| Formula | Space group | Theory | Remark | Result | observed |
|---|---|---|---|---|---|
| I-42m Cu2WS4(001) covered by C2/m As2Te3(001) | - | r2SCAN+rVV10 with HSE06 band edges | - | valence offset (film less substrate) 1.46 eV; conduction offset (film less substrate) -0.181 eV | - |
| Fm-3m Al(111)/Pbcm TlF(100) stack | - | r2SCAN+rVV10 | - | shortest distance across 3.22 Å; interface dipole 0.453 eV | - |
| Fm-3m Cu(111) on Pnma Ca2Si(100), fit 2 | - | r2SCAN+rVV10 | - | shortest distance across 2.41 Å; interface dipole 3.18 eV | - |
| P4/mbm Nb3B2(100)/I222 Ag2BaSnS4(001) stack | - | r2SCAN+rVV10 | - | shortest distance across 1.92 Å; interface dipole -0.660 eV | - |
| Fm-3m CoSi2(111)/I4/m Ga2Te5(101) stack | - | r2SCAN+rVV10 | this method failed a lab check: work of separation | work of separation 1.08 J/m² | - |
| monoclinic MgBe2Te3 | Cc, no. 9 | r2SCAN meta-GGA | - | shear modulus 27 GPa; Young's modulus 69 GPa | - |
| Fm-3m Rh(111) on P63/mmc BaAgP(0001) | - | r2SCAN+rVV10 | - | shortest distance across 2.96 Å; interface dipole 3.53 eV | - |
| Fm-3m Ag(110)/P6_3/mmc YSF(10-10) stack, lattice match 2 | - | r2SCAN+rVV10 | this method failed a lab check: work of separation | work of separation 0.525 J/m² | - |
| Fm-3m CoSi2(110)/P4/mmm FePt(100) stack | - | r2SCAN+rVV10 | - | work of separation 4.32 J/m²; shortest distance across 2.40 Å; contact potential 0.228 eV | - |
| P4_2/mnm MgF2(100)/Pnma GaO2H(100) stack | - | r2SCAN+rVV10 | - | work of separation 1.58 J/m²; shortest distance across 2.05 Å; interface dipole 0.437 eV | - |
| P4/mmm MnPt(110)/P-4m2 InGaSb2(100) [zincblende (110)] stack | - | r2SCAN+rVV10 | - | shortest distance across 2.59 Å; interface dipole 0.490 eV | - |
| PtS2 on In2Se3-oct | - | r2SCAN+rVV10 | - | binding energy 13.6 meV/Å²; spacing 3.44 Å; interface dipole -0.00363 eV | - |
| P6_3/mmc Ti3SiC2(0001)/Cmcm BaPdS2(110) stack | - | r2SCAN+rVV10 | this method failed a lab check: work of separation | work of separation 3.71 J/m² | - |
| Sr0.5Pb0.5HfO3/La0.5Y0.5ScO3 heterostructure, pseudomorphic on Sr0.5Pb0.5HfO3(001) | - | a dielectric-dependent hybrid with spin–orbit coupling | - | hole barrier from the first layer into the second 0.634 eV; computed first layer's gap 4.27 eV; computed second layer's gap 6.06 eV | - |
| Fm-3m Cu(111) on top of R-3m Bi2GeTe4(0001) | - | r2SCAN+rVV10 with HSE06 band edges | this method failed a lab check: a barrier's change between two metals on one substrate | hole barrier 0.887 eV | - |
| F-43m ZnS(110) covered by P6_3mc AlN(11-20) | - | r2SCAN+rVV10 with HSE06 band edges | - | valence offset (film less substrate) -0.700 eV; conduction offset (film less substrate) 1.54 eV | - |
| Pm-3m NbIr3(100)/Fm-3m CaF2(111) stack, lattice match 3 | - | r2SCAN+rVV10 | this method failed a lab check: work of separation | work of separation 0.823 J/m² | - |
| P63mc BeO(11-20) on P41212 TeO2(101) | - | r2SCAN+rVV10 with HSE06 band edges | - | valence offset (film less substrate) -0.317 eV; conduction offset (film less substrate) 5.15 eV | - |
| Pm-3m Sr3SnO(111)/P6_3mc Ru7B3(0001) stack | - | r2SCAN+rVV10 | - | work of separation 3.23 J/m²; shortest distance across 2.78 Å; contact potential -1.78 eV | - |
| CdTe/InSb on InSb(110) | - | HSE06 with spin–orbit coupling | - | hole barrier from the first layer into the second -0.709 eV; computed first layer's gap 1.27 eV; computed second layer's gap 0.0771 eV | the interface of InSb with CdTe: valence band offset = 0.87 eV (in size, (100) face, room temperature deposit, not ordered, abrupt interface, soft X-ray photoemission) |
| orthorhombic Li2Pd5P3 | Cmc2_1, no. 36 | r2SCAN meta-GGA | - | magnetic moment 0.00 μB per atom | - |
| vertical MoTeSe/HfSe2 heterostructure of monolayers | - | HSE06 with r2SCAN's spin-orbit shift | - | computed lower sheet's gap 1.13 eV; computed upper sheet's gap 1.59 eV | - |
| I4/mmm Th2N2Te(101) on Pmn21 Cu2CdSiSe4(010) | - | r2SCAN+rVV10 | - | work of separation 1.01 J/m²; shortest distance across 1.86 Å; interface dipole -2.23 eV | - |
| β-Al0.75In0.5Ga0.75O3/β-Al1.25In0.5Ga0.25O3 heterostructure, pseudomorphic on β-Ga2O3(010) | - | a dielectric-dependent hybrid with spin–orbit coupling | this method failed a lab check: barrier for holes | hole barrier from the first layer into the second 0.182 eV | - |